First-principles data

At the rev-vdW-DF2 level, an ordered monolayer of the sulfonic acid C4H10O3S (R-SO3H → RSO3* + ½ H2, R = butyl) on bare Cu(100) (3.94 molecules per nm², 1 per cell) (remark: this kind of calculation missed its lab check; such changes were mostly too negative) shows a work-function modification Δϕ due to the coating of -2.01 eV. At the rev-vdW-DF2 level, an ordered monolayer of the sulfonic acid C18H38O3S (R-SO3H → RSO3* + ½ H2, R = octadecyl) on bare (111)-oriented rhodium surface (4.6 molecules per nm², 2 per cell) (remark: this kind of calculation missed its lab check; such changes were mostly too negative) shows a work-function modification Δϕ due to the coating of -1.39 eV. At the BEEF-vdW on rev-vdW-DF2 geometries level, an ordered monolayer of the phosphonic acid C11H26NO3P (R-PO(OH)2 → RPO3H* + ½ H2, R = 11-aminoundecyl) on bare (111)-oriented platinum surface (3.75 molecules per nm², 1 per cell) (remark: this kind of calculation missed its lab check; such changes were mostly too negative) shows a work-function modification Δϕ due to the coating of -2.20 eV. At the optB88-vdW on rev-vdW-DF2 geometries level, an ordered monolayer of C6H6O (R-OH → RO* + ½ H2, R = phenyl) on bare NiAl(110) (4.33 molecules per nm², 2 per cell) (remark: this kind of calculation missed its lab check; such changes were mostly too negative; noisy by about 0.05 eV) shows a work-function modification Δϕ due to the coating of -1.35 eV.